Computed values

With harmonic transition-state theory on RPBE//rev-vdW-DF2, we obtain for the dissociation of adsorbed acac into adsorbed CH3C(O)CHC(CH2)O and H on Rh(211) (acac: acetylacetonate) a base-10 logarithm of the forward reaction rate constant in s⁻¹ at 200 °C of 4.9, a base-10 logarithm of the forward reaction rate constant in s⁻¹ at 300 °C of 6.2, a base-10 logarithm of the forward reaction rate constant in s⁻¹ at 400 °C of 7.1 and a log10(k_rev/s⁻¹) at 300 °C, per site at unit coverages of 6.4.
Calculations on N_O in amorphous In-Ga oxide (In:Ga = 1:2) (at an O site originally bonded to Ga at 1.85 Å, In at 2.12 Å, In at 2.19 Å, Ga at 2.21 Å, Fermi level at the conduction band minimum, against ½N2 and ½O2) with DD-PBE0 (remark: a learned potential made the glass; not checked against measurements, and a related check on crystals missed; one site in one model) yield a formation energy of the defect in the +1 charge state of 6.19 eV and a formation energy of the defect in the -1 charge state of 2.41 eV.
With GGA-PBEsol, we obtain for a coherent, periodic (111) multilayer of perovskite-phase SrTiO3 and CaZrO3 (3 and 1 cation planes in turn, stress-free, space group R3) (remark: not checked against measurements) a wavenumber of the lowest-lying optic mode at the Brillouin-zone centre (40-atom cell, no LO–TO splitting) of 75 cm^-1 and a frequency of the hardest optical Γ mode in the 40-atom cell with no LO-TO correction of 825 cm^-1.
With PBEsol on rescaled r2SCAN geometries, we obtain for a free-standing wire, 0.55 nm across and running along [100], of Mo3Si (Pm-3n) (8 atoms/cell, cell formula Mo6Si2) (remark: not checked against measurements) an energy per atom relative to the bulk crystal at 0 K of 2.013 eV atom⁻¹ and an effective surface energy γ_eff at 0 K (excess energy per nominal area) of 3.08 J/m².
Calculations on the gas-phase reaction VEt4 + NH3 → VEt3(NH2) + C2H6 with transition-state theory on ωB97M(2)//PBE0-D3(BJ) (remark: not checked against measurements; the barrier from the reactants' complex may be much higher) yield a log10 of the pseudo-first-order rate constant in s⁻¹ at 100 Pa of co-reactant and 200 °C of -5.8, a log10 of the pseudo-first-order rate constant in s⁻¹ at 100 Pa of co-reactant and 300 °C of -4.4 and a log10 of the pseudo-first-order rate constant in s⁻¹ at 100 Pa of co-reactant and 400 °C of -3.4.
With RPBE, we obtain for an isolated Ge adatom on clean Ta-terminated θ-TaN(0001) (remark: not checked against measurements) an adatom binding energy relative to the free atom (negative = bound) of -4.468 eV.
Calculations on the reaction H* + H* → H2(g) (recombinative desorption) at two neighbouring top atoms (C-H and C-H) on H-covered diamond(111) (0.88 nm² surface cell) with RPBE//r2SCAN+rVV10 (remark: not checked against measurements) yield a reaction energy to the separated products of 3.86 eV.
Calculations on an interstitial palladium atom in 4H-SiC (P63mc) with DD-RSH-CAM yield a shortest Pd–C separation, defect charge +2 of 1.84 Å, a shortest Pd–C separation, defect charge +1 of 1.94 Å and a shortest Pd–C separation, defect charge 0 of 1.98 Å.
With r2SCAN molecular dynamics, we obtain for one impact of a neutral 5 eV H atom on clean (111) surface of copper (normally incident, aimed 0.71 Å from one top-layer Cu atom and 1.90 Å from another, substrate temperature 0 K, depths relative to the highest substrate atom, negative above it) (remark: the total energy wasn't well conserved; one trajectory, not a mean; leaves out the loss to the electrons, which may be larger) a total kinetic energy of the slab atoms after 9.8 fs of 0.14 eV, a total kinetic energy of the slab atoms after 11.7 fs of 0.17 eV, a total kinetic energy of the slab atoms after 13.5 fs of 0.19 eV, a total kinetic energy of the slab atoms after 15.9 fs of 0.26 eV, a total kinetic energy of the slab atoms after 17.9 fs of 0.35 eV and a total kinetic energy of the slab atoms after 19.6 fs of 0.33 eV.
With optB88-vdW//rev-vdW-DF2, we obtain for AlH3 on Al-terminated RuAl(100) (remark: the same calculation in rev-vdW-DF2 missed its lab check) a surface binding energy of the adsorbate, Eb (negative if bound) of -2.37 eV and a formation energy referenced to solid aluminum and H2 gas of -1.17 eV.
Calculations on an O vacancy with added Cl near the interface of amorphous Al2O3 on bixbyite In2O3(001) (0.1 Å into the amorphous Al2O3 from interface 1) with HISS (remark: one site in one model; a nearby site is lower; a lower state of another sort isn't counted; a lower structure may be missing; not checked against measurements) yield a ΔEr (exothermic if negative) for passivation with Cl2 molecules as the atom source or sink, at εF = midgap of In2O3 (bixbyite) of 0.24 eV and a passivation reaction energy (negative if exothermic) from HCl, releasing 1/2 H2 (Fermi level at mid-gap of bixbyite In2O3) of 1.26 eV.
Calculations on aluminum incorporated on the silicon sublattice paired with nitrogen incorporated on the oxygen sublattice in α-quartz SiO2 (charge 0, C1 symmetry, atom: the defect's Al, with 3 O and 1 N as neighbours) with r²SCAN yield a single-atom spring constant k_max along the stiffest direction with all other atoms clamped of 39.8 eV/Å², a second-largest eigenvalue of the single-atom Hessian (all other atoms frozen) of 35.5 eV/Å² and a smallest eigenvalue of the on-site force-constant matrix with all other atoms held fixed of 15.9 eV/Å².
With RPBE//rev-vdW-DF2, we obtain for the reaction CH3N* → CH3* + N* on Al/Co-terminated CoAl(110) (remark: not checked against measurements) a reaction energy with each species adsorbed separately of 0.21 eV.
With ωB97M-V//ωB97X-D3(BJ), we obtain for the dissociation of TiH2Cl2⁻ into TiHCl2 and H⁻ in the gas phase (remark: not checked against measurements) a dissociation energy (T = 0 K) of 3.79 eV.
Calculations on the reaction AsH3(g) + H* → AsH2* + H2(g) (exchange with a surface group; the two bonds swap partners) at a surface Si atom on Si(111) with hydrogen termination (1.15 nm² surface cell) with rev-vdW-DF2//r2SCAN+rVV10 (remark: not checked against measurements) yield an E(TS) − E(adsorbed reactants) of 1.80 eV, a barrier height measured from the separated reactants of 1.65 eV, a reverse activation barrier Ea,r with respect to the adsorbed products of 2.17 eV and an overall barrier for reaction and desorption, taken as the largest uphill energy difference from any earlier to any later state of 1.80 eV.
Calculations on the gas-phase dissociative electron attachment e⁻ + c-C4H2F6 → C4HF6 (SMILES FC1(F)[CH]C(F)(F)C1(F)F) + H⁻ (parent molecule: 1,1,2,2,3,3-hexafluorocyclobutane) with B2GP-PLYP-D3(BJ)//ωB97X-D3(BJ) (remark: not checked against measurements) yield a thermodynamic threshold energy at 0 K of 3.84 eV.
With RPBE//rev-vdW-DF2, we obtain for the surface reaction cyclo[C(CH2CH3)(SiCl2)CHCHCHCH](ads) → cyclo[C(CH2CH3)(SiCl)CHCHCHCH](ads) + Cl(ads) on IrSi(011) (Si termination, b < a < c setting) a reaction barrier measured from the adsorbed reactant of 0.32 eV.
Calculations on the reaction N-H* + Ru(C6H6)(chd) → N-Ru(C6H6)(chd·H)* (Ru(C6H6)(chd) = (benzene)(1,3-cyclohexadiene)ruthenium) on a-Si3N4 with 4.3 NH2/nm² and 4.3 NH/nm² (in-plane cell area 1.16 nm², pressure of the gas 10 Pa) with transition-state theory on HSE06-D3(BJ)//r2SCAN+rVV10 (remark: r2SCAN+rVV10 missed its lab check on sticking probabilities; a lower path may exist; its edge-sharing tetrahedra may be unusually reactive; one patch of a glass that a learned potential made; other bonds change too; the product can fall back, so it assumes a further step that takes 1 s; the slab has a lower form) yield a log10(r_net / s⁻¹) per site at 150 °C, competing reactions neglected of -15.2, a log10(r_net / s⁻¹) per site at 250 °C, competing reactions neglected of -15.2, a log10(r_net / s⁻¹) per site at 350 °C, competing reactions neglected of -15.2 and a log10(r_net / s⁻¹) per site at 450 °C, competing reactions neglected of -15.2.
Calculations on an inhibitor layer of phenylphosphonic acid (bound by PhPO3H2 → PC6H6O3* + ½ H2) on clean tungsten (110) surface (1.48 nm² surface unit cell) with r2SCAN+rVV10 (remark: this method missed its lab check on layers' densities and losses) yield a saturation packing density, limited by available sites or by a loss of over 2.0 eV in energy gain relative to the first molecule of 2.0 molecules per nm².
With r²SCAN, we obtain for an O atom (bonded to 1 In, 1 Ga and 2 Zn; 3.09 Å from the defect) at an O vacancy (charge 0; the missing O was bonded to 1 Ga and 2 Zn; nearest metals Zn at 1.6 Å, Ga at 1.6 Å, Zn at 2.2 Å, Zn at 2.6 Å and Ga at 3.3 Å) in a-InGaZnO (In:Ga:Zn = 1:3:6) (remark: such values missed their lab check; a learned potential made the glass) an electric quadrupole coupling constant C_Q of the O-17 nucleus of -2.57 MHz and an EFG asymmetry parameter η of 0.36.
With B3LYP-D4/C-PCM, we obtain for the second transition state in the aqueous cleavage of the Si-Si bond of SiH2-SiH2 in the ring SiH2(SiH2)3 (a cluster model of amorphous silicon) by OH⁻ (3 further explicit waters, etchant at 1 mol/L, direct path with no adduct; at this point: H transfer) a Si(central)–Si(leaving) bond length of 3.915 Å and an unsigned wavenumber of the imaginary mode of 1116 cm^-1.
Calculations on Au_3 cluster on the bare buckled-dimer Ge(100) surface in its p(2×2) cell (most stable configuration found, no reaction with the surface) with r2SCAN+rVV10 (remark: this method missed its lab check; may include a change of the surface itself; rests on an intact structure that is metastable against reacting with the surface) yield an island binding energy per atom with respect to well-separated adatoms (> 0 if bound) of 0.16 eV, a ΔE for detaching one adatom to infinite separation on the surface of 0.30 eV, an E_f/atom, referenced to the bulk metal of 0.52 eV and an energy released per atom on forming the adsorbed cluster from free gas-phase atoms (positive if exothermic) of 3.30 eV.
With r2SCAN-D4/SMD//B3LYP-D4, we obtain for the aqueous cleavage of the Sn-O bond of Sn(OH)3-OGa(OH)2(H2O) (a cluster model of an oxide of In, Ga, Zn or Sn, such as IGZO or ITO) by water (3 further explicit waters, in pure water, hydrolysis) (remark: this method missed its lab check; includes the metal's uptake of water; the metal may hold too few waters; forms with a further bridge, which can be much lower, were left out) a Gibbs energy change ΔG for forming the prereaction complex from the separated reactants at 25 °C of -74.7 kJ/mol, a free energy barrier to Sn–O bond breaking measured from the isolated reactants at 25 °C of -31.2 kJ/mol and a Gibbs energy ΔG of the post-reactive complex relative to the reactants at infinite separation (25 °C) of -46.2 kJ/mol.
With HISS, we obtain for palladium incorporated on the hafnium sublattice in baddeleyite-type HfO2 (total spin moment of 1 μB in the -1 charge state and 0 μB in the -2 charge state, with a metastable structure in the -2 charge state) (remark: a lower electronic state was found; such values missed their lab check) a vertical photoluminescence energy for electron capture at charge -1 of 1.56 eV and a Franck-Condon photoionization energy for electron release from charge -2 of 3.92 eV.